Task: estimate the PBEsol on r2SCAN+rVV10 geometries result for a free-standing brookite TiO2 nanosheet with (001) faces and 2 cation layers (clean slab, indexed to a 9.2 × 5.4 × 5.1 Å bulk cell) (remark: not checked against measurements; these methods wrongly put other TiO2 phases below rutile).
Answer: bulk energy of the corresponding polymorph with respect to rutile (P42/mnm) -41.9 meV per cation